Crystal	Space group	Theory	Calculated band gap [eV]	lab value
tetragonal PtS (platinum monosulfide)	P4$_{2}$/mmc	HSE06 hybrid DFT	1.64	optical gap = 0.8 eV (tetragonal, B17, polycrystal)